First-principles data

compound, system, functional, remark, adsorption energy E_ads of the reactant (negative = exothermic) [eV], net energy change from isolated reactants to isolated products [eV], "reaction energy ΔE_r before product desorption, referenced to the separated reactants [eV]", energy cost of releasing the product molecule from the surface into the gas phase [eV]
low-cristobalite SiO2(101) carrying 4.9 single (Q³) SiOH groups per 100 Å², "reaction O-SiMe2Cl* + H2O → O-SiMe2(OH)* + HCl (co-reactant's ligand exchange; following O-H* + SiMe2Cl2 → O-SiMe2Cl* + HCl; the grafted Si is bonded to one O of the surface), 1.63 nm² cell", HSE06-D3(BJ)//r2SCAN+rVV10 with a CCSD(T) cluster correction, not checked against measurements, -0.70, -0.18, -0.59, 0.41